First-principles data

With r²SCAN, we obtain for MgLaYO4 (I4mm) (keeping the MgLaScO4 lattice) a reciprocal of the direction-averaged inverse hole effective mass of 2.336 m₀.
Calculations on Ba2SrWO6 (R-3) with PBEsol (remark: doubtful) yield a reciprocal of the direction-averaged inverse hole effective mass of 2.713 m₀.
With PBEsol+D3(BJ), we obtain for Al4N3P (P-6m2) (remark: doubtful: it relaxed to a cell whose proportions differ from the given one's by over 8%) a reciprocal of the direction-averaged inverse hole effective mass of 1.348 m₀.
With LAK, we obtain for Ta2O5 (Cm) (+0.75% shear strain between [001] and [010]) a reciprocal of the direction-averaged inverse hole effective mass of 2.310 m₀.